GaN/amorphous Ti₀.₆Sr₀.₄O₁.₆ interface / r2SCAN with hybrid band edges (remark: a learned potential made the glass) / valence band offset (hole barrier) 1.028 eV
InN (112̄0) (P6₃mc)/BaTiO₃ (110) (P4mm) interface / r2SCAN+rVV10 / work of separation (WoS) 1.35 J/m² / distance between the closest film and substrate atoms 2.05 Å / interface dipole energy 0.58 eV
CsO (010) (Immm)/GaSb (111)A (F4̄3m) interface / r2SCAN+rVV10 / work of interfacial separation 0.71 J/m² / shortest nearest-neighbor distance across the interface 2.04 Å / interface dipole potential -2.45 eV
LaOF (001) (P4/nmm)/CrN (100) (Fm3̄m) interface / r2SCAN+rVV10 / work of interfacial separation 1.16 J/m² / shortest nearest-neighbor distance across the interface 1.99 Å / interface dipole potential 0.18 eV
P-4m2 Ga2AsP(100) [zincblende (110)] on F-43m SiGe(110) / r2SCAN+rVV10 (remark: not checked against measurements) / ΔE_v (Ga₂AsP relative to SiGe) -0.45 eV / ΔE_c (Ga₂AsP relative to SiGe) 0.25 eV
MoO₂ (100) (P4₂/mnm)/CuGaS₂ (103) (I4̄2d) interface / r2SCAN+rVV10 (remark: this method failed a lab check: work of separation) / work of interfacial separation 1.09 J/m²
film of CoSi on β-Ga₂O₃ (001) / DFT-r2SCAN / interfacial energy 1.81 J/m²
film of MoO₃ (100) (Pnma) on BN (110) (F4̄3m) / r2SCAN+rVV10 with HSE06 band edges / ΔE_v (MoO₃ relative to BN) -1.77 eV / ΔE_c (MoO₃ relative to BN) -4.36 eV
TaMoN (001) (P4/nmm)/CuInTe₂ (001) (I4̄2d) interface / r2SCAN+rVV10 / shortest nearest-neighbor distance across the interface 2.80 Å / interface dipole potential -2.83 eV
film of AlInN₂ (100) (Pmc2₁) [wurtzite (11-20)] on Ca₄P₂O (110) (I4/mmm) / r2SCAN+rVV10 with HSE06 band edges / ΔE_v (AlInN₂ relative to Ca₄P₂O) -1.04 eV / ΔE_c (AlInN₂ relative to Ca₄P₂O) -0.56 eV
Fm-3m ZrN(100) on I-42d CuAlS2(101) / r2SCAN+rVV10 (remark: this method failed a lab check: work of separation) / work of interfacial separation 1.24 J/m²
film of Ba₂PdF₆ (100) (Cmce) on RbO (001) (Immm) / r2SCAN+rVV10 with HSE06 band edges / ΔE_v (Ba₂PdF₆ relative to RbO) -1.97 eV / ΔE_c (Ba₂PdF₆ relative to RbO) -1.44 eV